First-principles data

Task: estimate the r²SCAN result for interstitial O at the coincidence interface of B20 CoSi(001) with TiN(001) (one solute per 0.77 nm² of interface, lattice-matched at 4:9 surface cells with a 0° twist, mismatch strain of -2.4% and -2.4% taken up by TiN) (remark: not checked against measurements; an idealized interface, with no sites tried inside the TiN; may not be fully relaxed; the host has moments that may be an artifact; the interface was relaxed in a higher electronic state).
Answer: E_seg at the most stable site, relative to a bulk CoSi interstitial site (negative = bound) -3.49 eV